Computed values

cubic NiBe₃(111) (Pm3̄m); RPBE (remark: on (111), nearest to Be and Ni); dissociative adsorption barrier of gas-phase H₂S (RPBE): 0.27 eV; RPBE transition-state energy for H₂S dissociation: 0.27 eV